TiHf2NbO8 in Pmm2, Ta substituting for Hf (site 2 of 2), 1 in 4 by r²SCAN (remark: doubtful: it includes the strain energy of another functional's geometry) => energy of substitution 2.81 eV
V2WMoSi8 in P2/m, Nb substituting for V (site 2 of 2), 1 in 4 by PET-OMat-S (machine-learned potential) => energy of substitution 0.06 eV
SnGeTe3, sheet by r2SCAN+SOC => vacuum work function 5.01 eV
SnFe, (10-11) film, around 8 Å in thickness by GGA-PBEsol => DOS near EF (about ±0.2 eV) 0.924 states/eV per atom, spin polarization near the Fermi level -35.69 %, largest local spin magnetic moment μ_spin 2.340 Bohr magnetons
orthorhombic InSc2Y3N6 in Cmmm by LDA => hole eff. mass (directional harmonic avg.) 0.399 m_e
tetragonal Au2Zr(100) in I4/mmm, 7.1 Å thick film by r2SCAN+SOC => computed energy gap 0.00 eV
tetragonal Cu4YP2 in P42/mnm, neutral copper on the yttrium site (CuY), vs. pure elements, 28 atoms/cell by N12 (remark: doubtful: it includes the strain energy of another functional's geometry) => ΔEf 4.20 eV
tetragonal ZnLa2O2 in I4/mmm, neutral zinc monovacancy (VZn), vs. pure elements, 25 atoms/cell by HSE06 (remark: doubtful: it includes the strain energy of another functional's geometry) => ΔEf 0.19 eV
rhombohedral InGeTe2(11-20) in R-3m, 8.5 Å thick film by GGA-PBEsol => vacuum work function 4.47 eV
orthorhombic AlIn3ScN5 in Imm2 by MACE-MPA-0 (machine-learned potential) => G_VRH 50.71 GPa, Hill-averaged Young's modulus 134.5 GPa, Poisson's ratio (Hill) 0.326, polycrystalline longitudinal sound velocity 5.944 km s⁻¹, isotropic aggregate VS 3.021 km s⁻¹, Debye temperature from elastic wave velocities 413.0 K
monoclinic GaCuSTe(010) in Cc, 4.0 Å thick film by r²SCAN => E_vac − E_CBM 3.53 eV
NbCo4Au in F-43m, neutral Au-on-Nb antisite, 24-atom cell by HSE06 (remark: doubtful: the run may have ended in a false, metastable or unconverged electronic or spin state) => DOS near EF (about ±0.4 eV) 0.331 states/eV per atom, spin polarization near the Fermi level -4.67 %, total spin magnetic moment of the cell 28.57 Bohr magnetons, largest local spin magnetic moment μ_spin 2.103 Bohr magnetons
trigonal Al2Ga3InN6 in P31m, substitutional phosphorus on the nitrogen site (PN) (next to 1 Al and 3 Ga), 1 out of 18 by LDA (remark: doubtful: it includes the strain energy of another functional's geometry) => energy of substitution 2.66 eV
tetragonal HgRb2GeSe4 in I-4, substitutional strontium on the rubidium site (SrRb) (8-fold site), 1 out of 8 by HSE06 => energy of substitution -0.27 eV
Ba2ZnO3 in C2/c, Fe substituting for Zn, 1 in 4 by r2SCAN+rVV10 => total spin magnetic moment of the cell 4 Bohr magnetons, largest local spin magnetic moment μ_spin 3.293 Bohr magnetons
orthorhombic PtScGe in Pnma, substitutional zinc on the platinum site (ZnPt), 1 out of 8 by HSE06 => DOS near EF (about ±0.4 eV) 0.282 states/eV per atom